First-principles data

[r2SCAN] Sc6FeP2 (Pmc21): ρ = 3.75 g/cm^3
[r2SCAN] orthorhombic AgSc3 (Imma, #74): ρ = 4.53 g/cm^3